First-principles data

An O atom (bonded to 1 In, 1 Ga and 1 Zn; 3.80 Å from the defect) at interstitial H (charge +1; as a hydroxyl; nearest metals In at 2.6 Å, Ga at 2.7 Å, Zn at 2.7 Å, Zn at 2.8 Å and Ga at 3.0 Å) in amorphous InGaZnO4 was studied in HSE06 on r²SCAN geometries (remark: such values missed their lab check; a learned potential made the glass), where its oxygen-17 quadrupolar coupling C_Q equals 4.91 MHz.

An O atom (bonded to 4 Ga; 2.47 Å from the defect) at interstitial H (charge -1; as H on metal; nearest metals Ga at 1.6 Å, Ga at 2.8 Å, Ga at 2.9 Å, Ga at 3.0 Å and Ga at 3.2 Å) in amorphous Ga2O3 was studied in DFT (r2SCAN) (remark: such values missed their lab check; a learned potential made the glass; usually not the lowest form at this charge), where its oxygen-17 quadrupolar coupling C_Q equals 3.97 MHz and its electric field gradient asymmetry parameter equals 0.68.

Within LAK on r²SCAN geometries, an O atom (bonded to 2 In and 2 Ga; 3.92 Å from the defect) at an O vacancy (charge 0; the missing O was bonded to 1 In, 1 Ga and 1 Zn; nearest metals Zn at 1.5 Å, Ga at 1.6 Å, In at 2.5 Å, Ga at 3.1 Å and Ga at 3.1 Å) in amorphous phase of In-Ga-Zn-O with 1:3:2 cation stoichiometry (remark: such values missed their lab check; a learned potential made the glass; the sign means little, as η is near 1) is found to have an oxygen-17 quadrupolar coupling C_Q of 3.23 MHz.

An O atom (bonded to 2 Ga and 1 Zn; 2.57 Å from the defect) at interstitial H (charge -1; as a hydroxyl; nearest metals Ga at 2.4 Å, Ga at 2.5 Å, Zn at 2.5 Å, Ga at 2.7 Å and Ga at 2.9 Å) in amorphous Ga-Zn-O with Ga:Zn = 1:1 was studied in LAK on r²SCAN geometries (remark: such values missed their lab check; a learned potential made the glass; metals trap two of the electrons, and in HSE06 such forms are almost never as stable as charge +1; includes a lasting rearrangement of the glass), where its oxygen-17 quadrupolar coupling C_Q equals 5.43 MHz.

Within DFT (r2SCAN), an O atom (bonded to 3 In and 1 Zn; 3.61 Å from the defect) at interstitial H (charge -1; as H on metal; nearest metals Zn at 1.7 Å, Zn at 1.7 Å, Zn at 1.8 Å, In at 2.9 Å and Zn at 3.3 Å) in amorphous phase of In-Ga-Zn-O with 5:1:6 cation stoichiometry (remark: such values missed their lab check; a learned potential made the glass; usually not the lowest form at this charge; includes a lasting rearrangement of the glass) is found to have an oxygen-17 quadrupolar coupling C_Q of 1.98 MHz and an electric field gradient asymmetry parameter of 0.39.

An O atom (bonded to 2 Ga and 2 Zn; 3.66 Å from the defect) at interstitial H (charge -1; as a hydroxyl; nearest metals Ga at 2.5 Å, Ga at 2.6 Å, Ga at 2.6 Å, In at 2.7 Å and Ga at 3.4 Å) in amorphous In-Ga-Zn oxide (In:Ga:Zn = 1:2:1) was studied in LAK on r²SCAN geometries (remark: such values missed their lab check; a learned potential made the glass; metals trap two of the electrons, and in HSE06 such forms are almost never as stable as charge +1; includes a lasting rearrangement of the glass), where its oxygen-17 quadrupolar coupling C_Q equals -2.43 MHz.

An O atom (bonded to 2 In and 2 Zn at 1.98 to 2.17 Å) in amorphous phase of In-Ga-Zn-O with 3:1:2 cation stoichiometry (defect-free, quenched sample 3) was studied in r²SCAN with semicore states (remark: such values missed their lab check; a learned potential made the glass), where its oxygen-17 quadrupolar coupling C_Q equals -2.78 MHz.

An O atom (bonded to 1 In, 1 Ga and 2 Zn; 3.28 Å from the defect) at an O vacancy holding two H (charge +2; as one H on metal and a hydroxyl; the missing O was bonded to 4 Zn; nearest metals Zn at 2.0 Å, Zn at 2.3 Å, Zn at 2.3 Å, Zn at 2.3 Å and Zn at 3.5 Å) in amorphous In-Ga-Zn oxide (In:Ga:Zn = 1:1:4) was studied in HSE06 on r²SCAN geometries (remark: such values missed their lab check; a learned potential made the glass), where its oxygen-17 quadrupolar coupling C_Q equals -1.82 MHz.

Within LAK on r²SCAN geometries, an O atom (bonded to 3 In and 1 Zn; 3.26 Å from the defect) at an O vacancy holding one H (charge +1; as H on metal; the missing O was bonded to 3 In and 1 Zn; nearest metals Zn at 2.2 Å, In at 2.2 Å, In at 2.3 Å, In at 2.3 Å and Zn at 3.4 Å) in amorphous In-Zn-O with In:Zn = 2:1 (remark: such values missed their lab check; a learned potential made the glass) is found to have an oxygen-17 quadrupolar coupling C_Q of -1.90 MHz.

Within HSE06 on r²SCAN geometries, an O atom (bonded to 1 In and 3 Zn; 3.69 Å from the defect) at interstitial H (charge -1; as a hydroxyl; nearest metals Zn at 2.3 Å, Zn at 2.4 Å, In at 2.5 Å, In at 2.7 Å and In at 3.3 Å) in amorphous phase of In-Ga-Zn-O with 2:1:2 cation stoichiometry (remark: such values missed their lab check; a learned potential made the glass; metals trap two of the electrons, and in HSE06 such forms are almost never as stable as charge +1; includes a lasting rearrangement of the glass) is found to have an oxygen-17 quadrupolar coupling C_Q of -2.07 MHz.

Within HSE06 on r²SCAN geometries, an O atom (bonded to 3 In and 1 Ga; 3.17 Å from the defect) at interstitial H (charge +1; as a hydroxyl; nearest metals Ga at 2.4 Å, Zn at 2.8 Å, In at 2.8 Å, In at 3.4 Å and In at 3.5 Å) in amorphous phase of In-Ga-Zn-O with 2:3:1 cation stoichiometry (remark: such values missed their lab check; a learned potential made the glass) is found to have an oxygen-17 quadrupolar coupling C_Q of -2.75 MHz.

An O atom (bonded to 2 In, 1 Ga and 1 Zn; 2.89 Å from the defect) at an O vacancy holding one H (charge -1; as H on metal; the missing O was bonded to 3 In and 1 Zn; nearest metals Zn at 1.9 Å, In at 2.2 Å, In at 2.2 Å, In at 2.8 Å and Zn at 3.5 Å) in amorphous phase of In-Ga-Zn-O with 2:1:1 cation stoichiometry was studied in LAK on r²SCAN geometries (remark: such values missed their lab check; a learned potential made the glass; it may ionize in a larger cell; metals trap two of the electrons, and in HSE06 such forms are almost never as stable as charge +1), where its oxygen-17 quadrupolar coupling C_Q equals -2.08 MHz.

An O atom (bonded to 4 In; 3.04 Å from the defect) at an O vacancy holding two H (charge +2; as one H on metal and a hydroxyl; the missing O was bonded to 3 In; nearest metals In at 1.8 Å, In at 2.2 Å, In at 2.3 Å, In at 3.7 Å and In at 3.7 Å) in amorphous In-Ga-O with In:Ga = 3:1 was studied in HSE06 on r²SCAN geometries (remark: such values missed their lab check; a learned potential made the glass), where its oxygen-17 quadrupolar coupling C_Q equals 0.27 MHz.

Within LAK on r²SCAN geometries, an O atom (bonded to 4 In at 2.11 to 2.21 Å) (the higher in coupling of 2 such) in amorphous In₂O₃ (defect-free, quenched sample 2) (remark: such values missed their lab check; a learned potential made the glass) is found to have an oxygen-17 quadrupolar coupling C_Q of 1.92 MHz.

An O atom (bonded to 1 In, 1 Ga and 2 Zn; 2.36 Å from the defect) at an O vacancy (charge +2; the missing O was bonded to 3 In and 1 Zn; nearest metals In at 2.3 Å, In at 2.4 Å, In at 2.4 Å, Zn at 2.7 Å and Ga at 3.6 Å) in amorphous phase of In-Ga-Zn-O with 4:1:1 cation stoichiometry was studied in HSE06 on r²SCAN geometries (remark: such values missed their lab check; a learned potential made the glass; includes a lasting rearrangement of the glass; the sign means little, as η is near 1), where its oxygen-17 quadrupolar coupling C_Q equals 3.64 MHz.

An O atom (bonded to 1 In, 1 Ga and 2 Zn at 1.87 to 2.20 Å) in amorphous phase of In-Ga-Zn-O with 3:2:1 cation stoichiometry (defect-free, quenched sample 1) was studied in r²SCAN with semicore states (remark: such values missed their lab check; a learned potential made the glass), where its oxygen-17 quadrupolar coupling C_Q equals -2.21 MHz.

Within r²SCAN with semicore states, an O atom (bonded to 2 In and 2 Zn at 1.94 to 2.14 Å) in amorphous In-Zn-O with In:Zn = 1:1 (defect-free, quenched sample 1) (remark: such values missed their lab check; a learned potential made the glass) is found to have an oxygen-17 quadrupolar coupling C_Q of 2.79 MHz.

Within LAK on r²SCAN geometries, an O atom (bonded to 1 In and 3 Zn; 2.62 Å from the defect) at an O vacancy (charge 0; the missing O was bonded to 1 In and 3 Zn; nearest metals Zn at 1.6 Å, Zn at 1.7 Å, In at 2.2 Å, Zn at 2.6 Å and Zn at 3.1 Å) in amorphous In-Zn-O with In:Zn = 1:5 (remark: such values missed their lab check; a learned potential made the glass) is found to have an oxygen-17 quadrupolar coupling C_Q of -2.49 MHz.

An O atom (bonded to 1 In and 3 Zn; 3.47 Å from the defect) at interstitial H (charge -1; as a hydroxyl; nearest metals Zn at 2.3 Å, Zn at 2.4 Å, Zn at 2.5 Å, In at 2.8 Å and Zn at 3.0 Å) in amorphous In-Zn-O with In:Zn = 1:2 was studied in DFT (r2SCAN) (remark: such values missed their lab check; a learned potential made the glass; metals trap two of the electrons, and in HSE06 such forms are almost never as stable as charge +1), where its oxygen-17 quadrupolar coupling C_Q equals 2.16 MHz and its electric field gradient asymmetry parameter equals 0.45.

An O atom (bonded to 3 Ga; 2.79 Å from the defect) at an O vacancy (charge 0; the missing O was bonded to 3 Ga; nearest metals Ga at 1.4 Å, Ga at 1.6 Å, Ga at 2.1 Å, Ga at 2.8 Å and Ga at 3.4 Å) in amorphous In-Ga-Zn oxide (In:Ga:Zn = 1:4:1) was studied in DFT (r2SCAN) (remark: such values missed their lab check; a learned potential made the glass), where its oxygen-17 quadrupolar coupling C_Q equals 6.10 MHz and its electric field gradient asymmetry parameter equals 0.16.

Within HSE06 on r²SCAN geometries, an O atom (bonded to 3 Zn; 3.43 Å from the defect) at an O vacancy (charge +2; the missing O was bonded to 1 Ga and 2 Zn; nearest metals Zn at 2.1 Å, Ga at 2.5 Å, Zn at 2.5 Å, Ga at 2.6 Å and Ga at 3.7 Å) in amorphous Ga-Zn-O with Ga:Zn = 1:2 (remark: such values missed their lab check; a learned potential made the glass; the sign means little, as η is near 1) is found to have an oxygen-17 quadrupolar coupling C_Q of 3.44 MHz.

An O atom (bonded to 1 In and 3 Zn at 1.90 to 2.22 Å) in amorphous In-Ga-Zn oxide (In:Ga:Zn = 1:1:2) (defect-free, quenched sample 4) was studied in HSE06 on r²SCAN geometries (remark: such values missed their lab check; a learned potential made the glass), where its oxygen-17 quadrupolar coupling C_Q equals 4.51 MHz.

An O atom (bonded to 2 Ga and 1 Zn; 3.41 Å from the defect) at an O vacancy holding one H (charge -1; as H on metal; the missing O was bonded to 1 In, 1 Ga and 1 Zn; nearest metals Ga at 2.1 Å, Zn at 2.3 Å, Zn at 3.1 Å, In at 3.4 Å and Zn at 3.5 Å) in amorphous phase of In-Ga-Zn-O with 1:3:6 cation stoichiometry was studied in DFT (r2SCAN) (remark: such values missed their lab check; a learned potential made the glass; it may ionize in a larger cell; metals trap two of the electrons, and in HSE06 such forms are almost never as stable as charge +1), where its oxygen-17 quadrupolar coupling C_Q equals 5.04 MHz and its electric field gradient asymmetry parameter equals 0.54.

An O atom (bonded to 1 In, 2 Ga and 1 Zn at 1.88 to 2.26 Å) in amorphous phase of In-Ga-Zn-O with 2:2:1 cation stoichiometry (defect-free, quenched sample 6) was studied in HSE06 on r²SCAN geometries (remark: such values missed their lab check; a learned potential made the glass; the sign means little, as η is near 1), where its oxygen-17 quadrupolar coupling C_Q equals 3.21 MHz.

An O atom (bonded to 4 In at 2.05 to 2.32 Å) in amorphous phase of In-Ga-Zn-O with 3:1:1 cation stoichiometry (defect-free, quenched sample 1) was studied in LAK on r²SCAN geometries (remark: such values missed their lab check; a learned potential made the glass), where its oxygen-17 quadrupolar coupling C_Q equals 1.21 MHz.

An O atom (bonded to 3 Ga and 1 Zn at 1.86 to 2.08 Å) in amorphous Ga-Zn-O with Ga:Zn = 5:1 (defect-free, quenched sample 2) was studied in LAK on r²SCAN geometries (remark: such values missed their lab check; a learned potential made the glass), where its oxygen-17 quadrupolar coupling C_Q equals -1.23 MHz.

Within LAK on r²SCAN geometries, an O atom (bonded to 2 In and 1 Ga; 3.75 Å from the defect) at interstitial H (charge +1; as a hydroxyl; nearest metals Zn at 2.5 Å, Zn at 2.5 Å, In at 2.7 Å, Zn at 2.7 Å and In at 3.0 Å) in amorphous phase of In-Ga-Zn-O with 2:1:3 cation stoichiometry (remark: such values missed their lab check; a learned potential made the glass) is found to have an oxygen-17 quadrupolar coupling C_Q of 3.91 MHz.

An O atom (bonded to 2 Ga and 1 Zn; 2.91 Å from the defect) at interstitial H (charge -1; as a hydroxyl; nearest metals Zn at 2.5 Å, Zn at 2.5 Å, In at 2.6 Å, In at 2.9 Å and In at 3.0 Å) in amorphous phase of In-Ga-Zn-O with 4:2:3 cation stoichiometry was studied in HSE06 on r²SCAN geometries (remark: such values missed their lab check; a learned potential made the glass; it may ionize in a larger cell; metals trap two of the electrons, and in HSE06 such forms are almost never as stable as charge +1), where its oxygen-17 quadrupolar coupling C_Q equals 5.81 MHz.